Simulation summary

Calculations on Ni6Sn2P (P-62m) with r2SCAN meta-GGA yield a shortest Ni–P distance of 2.22 Å and a shortest Ni–Sn distance of 2.53 Å. Calculations on rhombohedral ScAuSe2 (R-3m, #166) with r2SCAN+rVV10 yield a shortest Au–Se distance of 2.40 Å and a shortest Sc–Se distance of 2.69 Å. Calculations on triclinic Ti3ZrCa4Si4O20 (P-1, #2) with r2SCAN meta-GGA yield a shortest Si–O distance of 1.63 Å, a shortest Ti–O distance of 1.84 Å, a shortest Zr–O distance of 2.00 Å and a shortest Ca–O distance of 2.22 Å. With r2SCAN+U, we obtain for orthorhombic Na2V3O13P2 (Pccn, #56) a shortest P–O distance of 1.53 Å, a shortest V–O distance of 1.60 Å and a shortest Na–O distance of 2.31 Å. Calculations on TiZn12 (I4/mmm) with r2SCAN meta-GGA yield a shortest Zn–Zn distance of 2.51 Å and a shortest Ti–Zn distance of 3.00 Å. Calculations on Ta10Nb3 (P-1) with r2SCAN meta-GGA yield a shortest Nb–Nb distance of 2.82 Å, a shortest Ta–Nb distance of 2.84 Å and a shortest Ta–Ta distance of 2.84 Å. Calculations on orthorhombic Ni5LaSi2 (Immm, #71) with r2SCAN meta-GGA yield a shortest Ni–Si distance of 2.21 Å and a shortest La–Si distance of 3.04 Å. With r2SCAN+U, we obtain for monoclinic CrV2P3O12 (C2/c, #15) a shortest P–O distance of 1.49 Å, a shortest V–O distance of 1.92 Å and a shortest Cr–O distance of 2.03 Å.